Calculated properties

The W_{Hf}–Vac_{O} center in monoclinic hafnium(IV) oxide (space group P21/c, no. 14) (charge -2, spin 1, on the O site with 3 Hf at a mean 2.08 Å, about C1 symmetry, nucleus: Hf with 7 O at 2.04 to 2.25 Å, 3.83 Å from the atom with the most spin) was studied in PBEsol on HSE06 geometries (remark: the ground state is unsure), where its net spin on the atom (in its Voronoi cell) equals 0.007 electrons.
The In_{Si}–S_{Si} center in diamond cubic elemental silicon (space group Fd-3m, no. 227) (charge 0, spin 1/2, about C3v symmetry, nucleus: Si with 3 Si at 2.34 to 2.35 Å and 1 S at 2.39 Å, with the most spin, mean of 3 alike) was studied in DD-PBE0 on HSE06 geometries (remark: probably depends on the cell's size), where its net spin on the atom (in its Voronoi cell) equals 0.110 electrons.
Within HSE06, Mn_{Si} in zincblende Si0.5Ge0.5 (space group F-43m, no. 216) (an ordered alloy, charge +1, spin 1, about Td symmetry, nucleus: Si with 4 Ge at 2.40 Å, 6.79 Å from the atom with the most spin, mean of 12 alike) (remark: may be spin-contaminated) is found to have a net spin on the atom (in its Voronoi cell) of -0.004 electrons and a net p spin on the atom (in its PAW sphere) of -0.002 electrons.
Within DD-PBE0 on HSE06 geometries, the Al_{C}–Sn_{C} center in cubic diamond (carbon) (charge 0, spin 1/2, about Cs symmetry, nucleus: Sn with 6 C at 1.95 to 2.42 Å and 1 Al at 2.32 Å, part of the defect, 2.13 Å from the atom with the most spin) is found to have a net spin on the atom (in its Voronoi cell) of 0.020 electrons.